Computed values

Li3LaPBi [P3m1] / SevenNet-0 (machine-learned potential) / bulk modulus B<sub>0</sub> 48 GPa
zinc-blende ZnO / SevenNet-0+D3(BJ) (machine-learned potential) / bulk modulus B<sub>0</sub> 136 GPa [experimental value: ZnO (wurtzite, P63mc): bulk modulus 144 GPa (Voigt average from measured single-crystal stiffnesses)]